{"formula": "Ca4InSnGe4", "sg": "P4/m", "xc": "BEEF-vdW", "formation energy [eV per atom]": -0.52}
{"formula": "Y2CI2", "sg": "P-3m1", "case": "neutral I-site vacancy (VI), supercell of 45 atoms", "xc": "MGGAC", "theoretical widest gap near the Fermi level [eV]": 1.188, "theoretical gap between filled and empty levels [eV]": 0.000}
{"formula": "Sc2Fe3Si (10-10) surface", "sg": "P6_3/mmc", "case": "8.5 Å thick film", "xc": "DFT-PBEsol", "work function [eV]": 3.55}
{"formula": "Hf3Rh3Ni2B", "sg": "P-62m", "case": "neutral antisite Rh on the Hf sublattice (RhHf), supercell of 27 atoms", "xc": "DFT-HSE06", "density of states within about 0.4 eV of the Fermi level [states/eV per atom]": 0.260}
{"formula": "CoSb2F12", "sg": "P-1", "case": "isolated sheet, layer number N = 1", "xc": "DFT-r2SCAN", "largest spin moment on one atom [μB]": 2.711}
{"formula": "rhombohedral BaBiO3", "case": "Bi-site Mo (MoBi) (site 2 of 2), 1-in-6 replacement", "xc": "DFT-r2SCAN", "lattice constant a [Å]": 6.198, "lattice constant c [Å]": 14.88, "mean distance from the doped site to its 6 nearest neighbours [Å]": 1.928, "change in volume per atom [%]": -0.488}
{"formula": "MoBiF6", "sg": "R-3", "xc": "PET-OMat-S (machine-learned potential)", "remark": "doubtful: it relaxed to a cell whose proportions differ from the given one's by over 8%", "volume [Å³ per atom]": 19.4}
{"formula": "Pd5Ag2Te", "sg": "I4mm", "case": "neutral Te-site vacancy (VTe), 32-atom cell, μ_i = μ_i(pure element)", "xc": "DFT-r2SCAN", "formation energy [eV]": 2.62}
{"formula": "Ba2Ge6Te7Se", "sg": "Cm", "xc": "DFT-PBEsol", "mean distance from Se to its nearest neighbour [Å]": 2.571, "mean distance from Te to its nearest neighbour [Å]": 2.746}
{"formula": "LaAgZn2", "sg": "Fm-3m", "xc": "DFT-r2SCAN", "volume [Å³ per atom]": 20.7}
{"formula": "lacunar spinel V4GeSe8", "sg": "F-43m", "case": "(001) surface, 5.0 Å film", "xc": "LDA+SOC", "density of states within about 0.2 eV of the Fermi level [states/eV per atom]": 0.775, "largest spin moment on one atom [μB]": 0.629, "largest orbital moment on one atom, in size [μB]": 0.009}
{"formula": "HfCu8In3", "sg": "Cm", "case": "Zn substituting for In (next to 12 Cu, 3 Hf and 1 In), 1 in 9", "xc": "PET-OMAD-S (machine-learned potential)", "substitution energy [eV]": -0.03}
{"formula": "rutile GeO2", "case": "Ge-site Ir (IrGe), 1-in-16 replacement", "xc": "DFT-PBEsol", "net spin moment of the cell [μB]": 1, "largest spin moment on one atom [μB]": 0.486}
{"formula": "K2CaSn2S4 (100) surface", "sg": "C2/m", "case": "6.5 Å thick film", "xc": "r²SCAN+D3(BJ)", "ionization energy [eV]": 4.43}
{"formula": "V2RhGa", "sg": "I4/mmm", "case": "Ga-site Zn (Zn_Ga), 1-in-8 replacement", "xc": "vdW-DF-C09", "remark": "doubtful: it includes the strain energy of another functional's geometry", "substitution energy [eV]": 0.46}
{"formula": "CaZnPH", "sg": "R-3m", "case": "(11-20) surface, 9.9 Å film", "xc": "DFT-HSE06", "theoretical band gap [eV]": 1.87}